gaseous CrCp(NH2), name: amido(cyclopentadienyl)chromium
functional: ωB97X-D3(BJ)
shortest Cr-C distance (center to ligand): 2.295 Å
longest Cr-C distance (center to ligand): 2.332 Å
Cr-N distance: 1.879 Å
Cp-Cr-N angle: 180 degrees